DFT results

| formula | system | functional | remark | nuclear quadrupole coupling constant C_Q of ¹⁷O [MHz] | quadrupole asymmetry parameter η |
|---|---|---|---|---|---|
| amorphous InGaZnO$_{4}$ quenched at 3 K/ps | O atom (bonded to 2 In and 1 Ga; to 2 In and 2 Ga without the defect; 3.22 Å from the defect) at an O vacancy (charge 0; the missing O was bonded to 1 In, 1 Ga and 2 Zn; nearest metals Zn at 1.4 Å, Zn at 1.7 Å, In at 2.3 Å, Ga at 2.7 Å and Ga at 3.1 Å) | r2SCAN | such values missed their lab check; a learned potential made the glass; includes a lasting rearrangement of the glass | 2.76 | 0.83 |